First-principles data

LiSi<sub>2</sub>N<sub>3</sub> (Cmc2<sub>1</sub>, No. 36) (300 K) was studied in r²SCAN, where its frequency below which heat is carried (50%) equals 148 cm-1 and its frequency below which heat is carried (90%) equals 288 cm-1.
Within r²SCAN+U, nickelous sulfate (Pmn2<sub>1</sub>, No. 31) (600 K) is found to have a frequency below which heat is carried (50%) of 77 cm-1 and a frequency below which heat is carried (90%) of 175 cm-1.
LiBa2B5O10 (P21/m) (at 300 K) was studied in r²SCAN, where its frequency below which heat is carried (50%) equals 58 cm-1 and its frequency below which heat is carried (90%) equals 397 cm-1.
TaGaZn<sub>2</sub>N<sub>4</sub> (Pmn2<sub>1</sub>, No. 31) (300 K) was studied in r²SCAN, where its frequency below which heat is carried (50%) equals 64 cm-1 and its frequency below which heat is carried (90%) equals 141 cm-1.
Within r²SCAN, PdBiSbO<sub>6</sub> (P312, No. 149) (600 K) is found to have a frequency below which heat is carried (50%) of 67 cm-1 and a frequency below which heat is carried (90%) of 258 cm-1.
Within r²SCAN, PdSrF<sub>4</sub> (I4/mcm, No. 140) (600 K) is found to have a frequency below which heat is carried (50%) of 48 cm-1 and a frequency below which heat is carried (90%) of 125 cm-1.
Within r²SCAN, BaB2C2 (I4/mcm) (at 600 K) is found to have a frequency below which heat is carried (50%) of 298 cm-1 and a frequency below which heat is carried (90%) of 675 cm-1.
Ta<sub>2</sub>FeS<sub>6</sub> (Cm, No. 8) (600 K) was studied in r²SCAN+rVV10, where its frequency below which heat is carried (50%) equals 50 cm-1 and its frequency below which heat is carried (90%) equals 109 cm-1.
K2Sn2Si2O7 (P-3m1) (at 300 K) was studied in r²SCAN, where its frequency below which heat is carried (50%) equals 63 cm-1 and its frequency below which heat is carried (90%) equals 159 cm-1.
SnSrTeO<sub>6</sub> (P312, No. 149) (600 K) was studied in r²SCAN, where its frequency below which heat is carried (50%) equals 70 cm-1 and its frequency below which heat is carried (90%) equals 176 cm-1.
TaAlSrO<sub>5</sub> (C2/c, No. 15) (600 K) was studied in r²SCAN, where its frequency below which heat is carried (50%) equals 75 cm-1 and its frequency below which heat is carried (90%) equals 432 cm-1.
Within r²SCAN+U, IrFeMgO<sub>6</sub> (P-31c, No. 163) (600 K) is found to have a frequency below which heat is carried (50%) of 66 cm-1 and a frequency below which heat is carried (90%) of 238 cm-1.
Within r²SCAN+rVV10, AuAlTe (C2/m) (at 600 K) is found to have a frequency below which heat is carried (50%) of 30 cm-1 and a frequency below which heat is carried (90%) of 72 cm-1.
Within r²SCAN, VCeO<sub>4</sub>Cl (C2/m, No. 12) (300 K) is found to have a frequency below which heat is carried (50%) of 52 cm-1 and a frequency below which heat is carried (90%) of 254 cm-1.
Within r²SCAN+rVV10, CmHBr<sub>2</sub> (P6<sub>3</sub>/mmc, No. 194) (600 K) is found to have a frequency below which heat is carried (50%) of 48 cm-1 and a frequency below which heat is carried (90%) of 97 cm-1.
Cr<sub>2</sub>MnSe<sub>6</sub> (C2/m, No. 12) (300 K) was studied in r²SCAN+rVV10, where its frequency below which heat is carried (50%) equals 50 cm-1 and its frequency below which heat is carried (90%) equals 94 cm-1.
Ga<sub>3</sub>AgAs<sub>2</sub>Se<sub>2</sub> (P-4m2, No. 115) (600 K) was studied in r²SCAN, where its frequency below which heat is carried (50%) equals 69 cm-1 and its frequency below which heat is carried (90%) equals 164 cm-1.
Within r²SCAN+U, CoLa<sub>2</sub>Ba<sub>2</sub>Te<sub>2</sub>O<sub>12</sub> (R-3, No. 148) (300 K) is found to have a frequency below which heat is carried (50%) of 51 cm-1 and a frequency below which heat is carried (90%) of 146 cm-1.
Within r²SCAN, LaAs<sub>2</sub>P<sub>3</sub> (P2<sub>1</sub>/m, No. 11) (300 K) is found to have a frequency below which heat is carried (50%) of 53 cm-1 and a frequency below which heat is carried (90%) of 197 cm-1.
Within r²SCAN+rVV10, dilanthanum triselenide (Pnma, No. 62) (300 K) is found to have a frequency below which heat is carried (50%) of 53 cm-1 and a frequency below which heat is carried (90%) of 118 cm-1.
Within r²SCAN, alpha-titanium carbosilicide (300 K) is found to have a frequency below which heat is carried (50%) of 94 cm-1 and a frequency below which heat is carried (90%) of 265 cm-1.
Within r²SCAN, GaPd<sub>2</sub>Zr<sub>2</sub>Sb (I-42d, No. 122) (300 K) is found to have a frequency below which heat is carried (50%) of 61 cm-1 and a frequency below which heat is carried (90%) of 130 cm-1.
Ca3Al2As4 (C2/c) (at 300 K) was studied in r²SCAN, where its frequency below which heat is carried (50%) equals 49 cm-1 and its frequency below which heat is carried (90%) equals 161 cm-1.
Within r²SCAN, the potassium terbium copper sulfide KTb2CuS4 (Cmcm, #63) (at T = 600 K) is found to have a frequency below which heat is carried (50%) of 44 cm-1 and a frequency below which heat is carried (90%) of 91 cm-1.
Within r²SCAN, SrCaZnP2 (Cmc21) (at 600 K) is found to have a frequency below which heat is carried (50%) of 49 cm-1 and a frequency below which heat is carried (90%) of 137 cm-1.
SrCo6O11 (P63/mmc) (at 300 K) was studied in r²SCAN+U, where its frequency below which heat is carried (50%) equals 84 cm-1 and its frequency below which heat is carried (90%) equals 278 cm-1.
Within r²SCAN+U, fergusonite cerium orthoniobate (600 K) is found to have a frequency below which heat is carried (50%) of 72 cm-1 and a frequency below which heat is carried (90%) of 415 cm-1.
Within r²SCAN, Ta<sub>5</sub>Ge<sub>3</sub> (I4/mcm, No. 140) (600 K) is found to have a frequency below which heat is carried (50%) of 62 cm-1 and a frequency below which heat is carried (90%) of 122 cm-1.
Sn<sub>2</sub>Ir (Fm-3m, No. 225) (300 K) was studied in r²SCAN, where its frequency below which heat is carried (50%) equals 65 cm-1 and its frequency below which heat is carried (90%) equals 136 cm-1.
Within r²SCAN, AgAsTeO<sub>6</sub> (P-31c, No. 163) (300 K) is found to have a frequency below which heat is carried (50%) of 126 cm-1 and a frequency below which heat is carried (90%) of 328 cm-1.
Within r²SCAN+rVV10, ordered Hg<sub>0.5</sub>Zn<sub>0.5</sub>Se (Pmn2<sub>1</sub>, No. 31) (300 K) is found to have a frequency below which heat is carried (50%) of 64 cm-1 and a frequency below which heat is carried (90%) of 100 cm-1.
In<sub>5</sub>CuSe<sub>4</sub>S<sub>4</sub> (P-42m, No. 111) (600 K) was studied in r²SCAN+rVV10, where its frequency below which heat is carried (50%) equals 31 cm-1 and its frequency below which heat is carried (90%) equals 67 cm-1.